Simulation summary

hexagonal CaCN2 [#194] by DFT-PBEsol -> harmonic mean of the directional hole effective masses 0.837 m_0, arithmetic mean of the Voigt and Reuss shear moduli 19.05 GPa, polycrystalline Young's modulus (Hill) 52.69 GPa, elastic stiffness constant C11 103.2 GPa, elastic stiffness constant C12 39.94 GPa
monoclinic H4FeO2Br2 [#12], collinear uudd ordering by DFT-PBEsol -> density of states within about 0.4 eV of the Fermi energy 0.321 states/eV per atom, largest atomic spin magnetic moment 3.496 μ_B, energy relative to the FM-initialized state 0.06 meV per Fe atom
monoclinic C10H10I4N2Pt [#12] by r2SCAN+D3(BJ) (remark: doubtful) -> static ε_r 7.0
half-Heusler TiNiGe [#216] by HLE16 -> electron band mass 0.78 m_0
orthorhombic RbTaH6 [#47], pressure: 2.5 GPa by r2SCAN+D3(BJ) -> average volume per atom 10.8 Å^3/atom
Sr3Sb2O8 [R-3m], +1% biaxial strain in the (0001) plane by DFT-PBEsol -> average volume per atom 15.9 Å^3/atom
C5FeO5 [C2/c], at 4 GPa by HSE06+D3 (remark: doubtful: two programs disagree under rVV10) -> electron band mass 3.09 m_0
Cu2Ga2S5 [P63/mmc] by PBEsol+DMFT -> maximum dynamically screened moment of a d shell in the paramagnetic state 0.050 μ_B, maximum instantaneous local moment of a d shell 0.527 μ_B, quasi-particle mass in units of the bare band mass 1.038
tetragonal Os4Pd5 [#139] by DFT-PBEsol -> minimum optical phonon frequency ω_min at the Γ point (imaginary modes negative) 88.46 cm⁻¹
cubic PdTe [#225], under biaxial strain of +1% in the (001) plane by optB88-vdW -> density of states within about 0.2 eV of the Fermi energy 0.669 states/eV per atom, mean carrier speed at the Fermi energy 8.983 10⁵ m/s, strain-induced change in total energy 2.911 meV/atom, mean biaxial stress (tension positive) 1.945 GPa
tetragonal MgBeSi2P4 [#82] by DFT-PBEsol (remark: without LO-TO splitting) -> highest phonon wavenumber at q = 0 (without LO–TO splitting) 524 cm⁻¹
rhombohedral Mg2NiGaO6 [#146], under biaxial strain of -0.5% in the (0001) plane by DFT-r2SCAN -> density of states within about 0.2 eV of the Fermi energy 0.505 states/eV per atom, spin polarisation near the Fermi level -96.61 %, largest atomic spin magnetic moment 0.169 μ_B, strain-induced change in total energy 0.655 meV/atom, mean biaxial stress (tension positive) -1.686 GPa
orthorhombic HfSiO4 [#65] by DFT-r2SCAN -> electron band mass 0.56 m_0
Y4CNS2 [P2/m], +0.8% biaxial strain in the (001) plane by HSE03 -> average volume per atom 18.4 Å^3/atom
orthorhombic FeP4 [#20] by WC -> computed bandgap energy 0.81 eV; vs observed: FeP4 (monoclinic, P21/c): band gap 0.32 eV (300 K, thermal gap, twice the resistivity activation energy, resistivity vs temperature)
trigonal Ca3Sc3Sn2TaO14 [#150], pressure: 3 GPa by DFT-HSE06 -> electron band mass 0.55 m_0
cubic ScNbMnFe [#216] by PBEsol+DMFT -> maximum dynamically screened moment of a d shell in the paramagnetic state 0.551 μ_B, maximum instantaneous local moment of a d shell 1.949 μ_B, quasi-particle mass in units of the bare band mass 1.468
MoPd4 [I4/m], +2% biaxial strain in the (001) plane by DFT-r2SCAN -> lattice constant a 6.339 Å, unit cell dimension c 3.753 Å, calculated density 11.49 g cm⁻³, average nearest-neighbor distance 2.717 Å, distance from palladium to the closest atom in its first coordination shell 2.717 Å, maximum first-shell bond length around palladium 2.917 Å
rhombohedral Ga6InP6Sb [#160] by DFT-r2SCAN -> calculated density 4.500 g cm⁻³, average nearest-neighbor distance 2.387 Å, lattice constant a 3.967 Å, unit cell dimension c 68.31 Å, mean bond length between the In site and its 4 nearest neighbours 2.504 Å
triclinic Ge4RuP4 [#1] by DFT-PBEsol (remark: doubtful) -> electron band mass 0.22 m_0
tetragonal CoPtNi2Cu4 [#107] by DFT-r2SCAN -> minimum optical phonon frequency ω_min at the Γ point (imaginary modes negative) 104.0 cm⁻¹
monoclinic SnV2S2Se4 [#12] by rVV10 -> density of states within about 0.2 eV of the Fermi energy 0.493 states/eV per atom
trigonal HgMg2S2Te [#156] by DFT-HSE06 -> computed E_g (direct) 0.334 eV
trigonal NiIr2Si2 [#164] by DFT-r2SCAN -> average volume per atom 13.4 Å^3/atom
tetragonal Ba2CoKN [#123] by DFT (LDA) -> formation enthalpy -0.08 eV atom⁻¹
hexagonal WC [P-6m2], +1.5% biaxial strain in the (11-20) plane by DFT-r2SCAN -> out-of-plane strain normal to (11-20) -0.771 %
orthorhombic BaLuCuS3 [#63] by DFT-PBEsol -> computed bandgap energy 0.97 eV
C40 CrSi2, uniaxial strain ε = +2% along [11-20] by DFT-r2SCAN -> computed E_g (direct) 0.734 eV; vs observed: unstrained CrSi2 (P6222): smallest direct gap 0.67 eV (optical absorption)
tetragonal WRu5Al4 [#123] by DFT-r2SCAN -> calculated density 9.722 g cm⁻³, average nearest-neighbor distance 2.587 Å, lattice constant a 3.002 Å, unit cell dimension c 15.11 Å, mean bond length between the W site and its 8 nearest neighbours 2.645 Å
Cs2AuAs [Cmcm] by DFT-PBEsol -> harmonic mean of the directional hole effective masses 0.803 m_0, arithmetic mean of the Voigt and Reuss shear moduli 6.07 GPa, polycrystalline Young's modulus (Hill) 16.34 GPa, Poisson's ratio (Voigt–Reuss–Hill average) 0.346, polycrystalline P-wave velocity 2.014 km s⁻¹
tetragonal Tl2CuCl2Br2 [#139], under biaxial strain of -1% in the (110) plane by DFT-r2SCAN -> lattice constant a 4.849 Å, unit cell dimension c 16.10 Å, calculated density 6.169 g cm⁻³, average nearest-neighbor distance 2.701 Å, distance from copper to the closest atom in its first coordination shell 2.424 Å, maximum first-shell bond length around copper 2.566 Å
orthorhombic Mg2CdS2Te [#36] by DFT-PBEsol -> computed bandgap energy 2.13 eV